Computed values

According to HSE06, amorphous indium gallium oxide (1:5 In:Ga) with one O replaced by F (at the oxygen site bound to gallium at 1.84 and 1.87 Å and to indium at 2.09 Å before defect formation) (remark: a learned potential made the glass; not checked against measurements; one site in one model; includes a lasting rearrangement of the glass) has a Fermi level, counted upwards from the conduction band minimum, at which the ion takes two electrons and parts into a neutral O vacancy and a distant ion (charge +1) of 0.59 eV.
At the r2SCAN level, Cl on O's site in amorphous InGaZnO4 (at an O site originally bonded to Ga at 1.90 Å, Zn at 2.13 Å, In at 2.18 Å, In at 2.25 Å) (remark: a learned potential made the glass; not checked against measurements; one site in one model; includes a lasting rearrangement of the glass) shows a Fermi level, counted upwards from the conduction band minimum, at which the ion takes two electrons and parts into a neutral O vacancy and a distant ion (charge +1) of 0.75 eV.
At the r2SCAN level, substitutional F at the O site in amorphous Ga2O3 (at the oxygen site whose three bonds to gallium measured 1.90, 1.90 and 1.98 Å before defect formation) (remark: a learned potential made the glass; not checked against measurements; one site in one model) shows a Fermi level, counted upwards from the conduction band minimum, at which the ion takes two electrons and parts into a neutral O vacancy and a distant ion (charge +1) of 0.38 eV.
According to DD-PBE0, a-InGaZnO (In:Ga:Zn = 3:1:1) with one O atom replaced by Cl (at the oxygen site bound to gallium at 1.85 and 1.95 Å and to indium at 2.16 Å before defect formation) (remark: a learned potential made the glass; not checked against measurements; one site in one model) has a Fermi level, counted upwards from the conduction band minimum, at which the ion takes two electrons and parts into a neutral O vacancy and a distant ion (charge +1) of 0.88 eV.